1. FeCo2Pd [P-6m2]: PBEsol direction-averaged ρλ 8.400 10⁻¹⁶ Ω m², basal-plane ρλ 7.587 10⁻¹⁶ Ω m², ρλ figure of merit for c-axis transport 10.70 10⁻¹⁶ Ω m²
2. NbMoN [P3m1]: PBEsol direction-averaged ρλ 7.408 10⁻¹⁶ Ω m², basal-plane ρλ 7.946 10⁻¹⁶ Ω m², ρλ figure of merit for c-axis transport 6.524 10⁻¹⁶ Ω m², ν (Hill average) 0.321, polycrystalline longitudinal sound velocity 6.739 km s⁻¹, vt (polycrystal) 3.457 km s⁻¹
3. IrCu [P4/mmm]: PBE direction-averaged ρλ 4.520 10⁻¹⁶ Ω m², basal-plane ρλ 4.072 10⁻¹⁶ Ω m², ρλ figure of merit for c-axis transport 5.796 10⁻¹⁶ Ω m², ν (Hill average) 0.358, polycrystalline longitudinal sound velocity 4.522 km s⁻¹, vt (polycrystal) 2.129 km s⁻¹
4. MnPtNi [P3m1]: PBEsol (remark: not the ground state) direction-averaged ρλ 6.470 10⁻¹⁶ Ω m², basal-plane ρλ 5.709 10⁻¹⁶ Ω m², ρλ figure of merit for c-axis transport 8.819 10⁻¹⁶ Ω m²
5. Ru3Rh [P-6m2]: PBEsol direction-averaged ρλ 5.455 10⁻¹⁶ Ω m², ρλ figure of merit for c-axis transport 7.240 10⁻¹⁶ Ω m²
6. ZrTaSi2 [R-3m]: PBE direction-averaged ρλ 13.06 10⁻¹⁶ Ω m², basal-plane ρλ 12.89 10⁻¹⁶ Ω m², ρλ figure of merit for c-axis transport 13.43 10⁻¹⁶ Ω m², ν (Hill average) 0.316, polycrystalline longitudinal sound velocity 5.317 km s⁻¹, vt (polycrystal) 2.760 km s⁻¹
7. RuCoGeSi [P4mm], on the lattice of RuIrGeSi: PBEsol direction-averaged ρλ 16.06 10⁻¹⁶ Ω m², basal-plane ρλ 14.08 10⁻¹⁶ Ω m², ρλ figure of merit for c-axis transport 22.33 10⁻¹⁶ Ω m²
8. B2 MgAg [Pm-3m]: PW91 direction-averaged ρλ 9.264 10⁻¹⁶ Ω m², ν (Hill average) 0.300, polycrystalline longitudinal sound velocity 4.251 km s⁻¹, vt (polycrystal) 2.270 km s⁻¹, elastic-constant Debye temperature TD 286.2 K